First-principles data

When tetragonal MgO2Sn (P4mm) is calculated with RPBE (remark: doubtful: it includes the strain energy of another functional's geometry), the formation enthalpy is -1.7 eV/atom.
We ran r2SCAN on Co2FeMg (Fm-3m) (remark: doubtful: it includes the strain energy of another functional's geometry) and found that its formation enthalpy is 0.1 eV/atom.